First-principles data

Task: estimate the PBEsol result for AuBe5-type ZrCu₅.
Answer: N(E) within ~0.2 eV of E_F 0.568 states/eV per atom, free-carrier plasma energy averaged over all directions 4.080 eV and direction-averaged resistivity scaling figure of merit (ρ_0λ) 10.72 10⁻¹⁶ Ω m²

Task: estimate the WC result for NbAuAl2 (P4/mmm) (on the lattice of NbRhAl2).
Answer: N(E) within ~0.2 eV of E_F 0.367 states/eV per atom and average v_F 5.622 10⁵ m/s